Simulation summary

We ran r2SCAN on an excess oxygen atom in a-Ni₆₀Nb₄₀ (average over simulation cells) (remark: not checked against measurements; a most stable site has a host atom moved to another place, and a lower one may have been missed; a learned potential made the glass) and found that its zero-point correction to the solution energy at the most stable site (from triplet O2 gas) is 0.02 eV.